Simulation summary

cubic RhFeTiGe in #216 was studied in PBEsol+DMFT, where its largest long-lived d-shell local moment in the paramagnetic state equals 1.020 μ_B, its maximum short-time (τ = 0) d-shell moment equals 1.878 μ_B and its mass enhancement m*/m equals 2.352.
monoclinic CrAg3F7 in #8 (at the lattice parameters of Ag3TiF7) was studied in PBEsol+DMFT, where its largest long-lived d-shell local moment in the paramagnetic state equals 2.891 μ_B and its maximum short-time (τ = 0) d-shell moment equals 3.007 μ_B.
Within PBEsol+DMFT, tetragonal Sn4Co in #125 (+1% isotropic strain within the (001) plane) is found to have a largest long-lived d-shell local moment in the paramagnetic state of 0.117 μ_B, a maximum short-time (τ = 0) d-shell moment of 1.368 μ_B and a mass enhancement m*/m of 1.206.
Within PBEsol+DMFT, V2Ti2S5Se3 in Pm (on the lattice of V2Sn2S5Se3) is found to have a largest long-lived d-shell local moment in the paramagnetic state of 1.116 μ_B, a maximum short-time (τ = 0) d-shell moment of 1.998 μ_B and a mass enhancement m*/m of 1.937.
cubic AlIrTiSr in #216 was studied in PBEsol+DMFT, where its largest long-lived d-shell local moment in the paramagnetic state equals 0.041 μ_B and its maximum short-time (τ = 0) d-shell moment equals 1.684 μ_B.
tetragonal NiCo4Fe4Mn in #99 (-1.5% strain applied along the [110] axis) was studied in PBEsol+DMFT, where its largest long-lived d-shell local moment in the paramagnetic state equals 1.684 μ_B, its maximum short-time (τ = 0) d-shell moment equals 2.328 μ_B and its mass enhancement m*/m equals 2.646.
HfMn2As2 in I4/mmm (+1% biaxial strain in the (110) plane, other dimensions held) was studied in PBEsol+DMFT, where its largest long-lived d-shell local moment in the paramagnetic state equals 0.485 μ_B, its maximum short-time (τ = 0) d-shell moment equals 1.964 μ_B and its mass enhancement m*/m equals 1.512.
tetragonal MnNi3Y2Ge4 in #115 (-0.8% isotropic strain within the (001) plane) was studied in PBEsol+DMFT, where its largest long-lived d-shell local moment in the paramagnetic state equals 2.918 μ_B and its maximum short-time (τ = 0) d-shell moment equals 3.243 μ_B.